With GGA-PBEsol, we obtain for Ga incorporated on the Si sublattice in alpha-Ti3C2Si (1 of 8 replaced) a substitution energy of 0.17 eV. Calculations on Bi incorporated on the Mg sublattice (site 1 of 3) in monoclinic Mg3CdZn2S6 in Cm (1 of 9 replaced) with GGA-PBEsol yield a substitution energy of 3.93 eV. Calculations on Y on a lattice site in alpha-Bi (1 of 32 replaced) with r2SCAN+SOC (remark: doubtful: it includes the strain energy of another functional's geometry) yield a substitution energy of -0.61 eV. Calculations on Sb incorporated on the Hg sublattice (site 1 of 3) in triclinic MgCd3Hg3S7 in P1 (1 of 6 replaced) with LDA (remark: doubtful: it includes the strain energy of another functional's geometry) yield a substitution energy of 1.66 eV. With PBEsol+D4, we obtain for C incorporated on the N sublattice in trigonal Li2UN2 in P-3m1 (1 of 18 replaced) (remark: doubtful: it includes the strain energy of another functional's geometry) a substitution energy of 2.47 eV. With optB88-vdW, we obtain for K incorporated on the Ba sublattice (6-fold site) in tetragonal Ba2Ca2PBiO in I4mm (1 of 10 replaced) (remark: doubtful: it includes the strain energy of another functional's geometry) a substitution energy of 1.33 eV. With PET-OMat-S (machine-learned potential), we obtain for Al incorporated on the Zn sublattice (14-fold site) in tetragonal Pd4Zn2GaSn in P4/mmm (1 of 8 replaced) a substitution energy of -0.45 eV. With PET-OMat-S (machine-learned potential), we obtain for Ni substituting for Sc in rock-salt ScS in Fm-3m (1 in 16) a substitution energy of 1.78 eV. Calculations on Co incorporated on the Ti sublattice in tetragonal SrTiO3 (1 of 8 replaced) with GGA-PBEsol (remark: doubtful) yield a substitution energy of 7.39 eV. With r²SCAN, we obtain for Ti incorporated on the Zr sublattice (next to 2 N and 2 Ru) in orthorhombic Zr4RuN2 in Cmcm (1 of 16 replaced) a substitution energy of 0.30 eV. Calculations on Ge substituting for Al (site 3 of 4) in In3Al4P6As in Cm (1 in 12) with LDA (remark: doubtful: it includes the strain energy of another functional's geometry) yield a substitution energy of 1.80 eV. With GGA-PBEsol, we obtain for Pd incorporated on the Si sublattice in full-Heusler MnCo2Si (1 of 8 replaced) a substitution energy of 2.33 eV. Calculations on As incorporated on the Te sublattice in rhombohedral Mg2Cd2S3Te in R3m (1 of 4 replaced) with MACE-MPA-0 (machine-learned potential) yield a substitution energy of 1.31 eV. With SevenNet-0 (machine-learned potential), we obtain for S incorporated on the Cl sublattice in tetragonal La3Ga4Cl in I4/mcm (1 of 4 replaced) a substitution energy of -0.46 eV. With PET-OMat-S (machine-learned potential), we obtain for Sn incorporated on the W sublattice in hexagonal WRh3 in P6_3/mmc (1 of 6 replaced) a substitution energy of 0.27 eV. With BEEF-vdW, we obtain for P substituting for Ge (site 3 of 6) in SnSi3CGe3 in Pm (1 in 12) (remark: doubtful: it includes the strain energy of another functional's geometry) a substitution energy of -0.09 eV. Calculations on Pt incorporated on the Ag sublattice (12-fold site) in tetragonal Ag3Cu4 in I4/mmm (1 of 15 replaced) with r²SCAN yield a substitution energy of -0.18 eV. Calculations on In substituting for Pd (site 2 of 4) in Y2Pd9Te in P4/mmm (1 in 36) with GGA-PBEsol yield a substitution energy of -0.32 eV. With r²SCAN, we obtain for Ca incorporated on the La sublattice (site 1 of 3) in orthorhombic La5Ru2Ga in Fmmm (1 of 20 replaced) a substitution energy of 0.34 eV. With r²SCAN, we obtain for Pb incorporated on the In sublattice (5-fold site) in orthorhombic BaIrPdIn2 in Cmme (1 of 12 replaced) a substitution energy of 0.28 eV. With GGA-PBEsol, we obtain for Pt incorporated on the Cu sublattice in cubic MgHfCu4 in F-43m (1 of 16 replaced) a substitution energy of -1.32 eV. Calculations on Al substituting for Sn in Mg9GaSn2 in P4/mmm (1 in 8) with GGA-PBEsol yield a substitution energy of 0.74 eV. Calculations on Ti incorporated on the Sc sublattice (next to 10 Cu and 8 Ni) in orthorhombic Sc2Ni5Cu5 in Pmmm (1 of 4 replaced) with r²SCAN yield a substitution energy of 1.47 eV. Calculations on Zn incorporated on the Rh sublattice in tetragonal Ti2Rh in I4/mmm (1 of 9 replaced) with r2SCAN+SOC (remark: doubtful: it includes the strain energy of another functional's geometry) yield a substitution energy of 1.72 eV.